## Ni3ZrO5 in #2
r2SCAN+U results
crystallographic density D_x: 6.17 g/cc
decomposition energy (negative if stable): 50 meV/atom

## Ba5CuC2O2 in #12
r²SCAN results
remark: the magnetic order is undecided
maximum atomic magnetic moment μ_max: 0.05 μB
net magnetization: 0.01 T
absolute spin polarisation at the Fermi level: 13 %

## ScMo2N3 in #156
r²SCAN results
calculated E_g^dir: 0.46 eV

## Mg3IrO6 in #206
r²SCAN results
maximum atomic magnetic moment μ_max: 1.13 μB
net magnetization: 0.00 T
ferromagnetic stabilization energy relative to the lowest competing magnetic order: -73 meV per magnetic atom

## Cu2InGaS4 (001) in #121
r²SCAN results
remark: may be polar
surface energy γ: 1.30 J/m²

## CuBS2 in #166
r²SCAN results
atomic volume: 14.2 Å³/atom

## K2Mn7Fe4O20(OH)2 in #1
r2SCAN+U results
ferromagnetic stabilization energy relative to the lowest competing magnetic order: -85 meV per magnetic atom

## In2Ge2Te in #141
HSE06 with spin-orbit coupling results
HSE06+SOC band gap: 0.00 eV
E_inv (HSE06, negative for inverted bands): -1.08 eV